With HSE06, we obtain for a Ca dopant on an In site in c-diindium trioxide (charge 0, spin 1/2, on the In site with 6 O at a mean 2.18 Å, about C1 symmetry, nucleus: In with 6 O at 2.12 to 2.24 Å, 2.23 Å from the atom with the most spin) (remark: a lower, rearranged state exists) a C_Q(¹¹⁵In) of 184 MHz, an asymmetry parameter η of 0.47, an integrated spin magnetization in the atom's Voronoi volume of -0.007 electrons, a spin-up minus spin-down s occupation in the atom's PAW sphere of -0.003 electrons, a N_p↑ − N_p↓ in the atom's PAW sphere of -0.006 electrons and an atomic d spin population ρ_d (PAW sphere) of -0.001 electrons.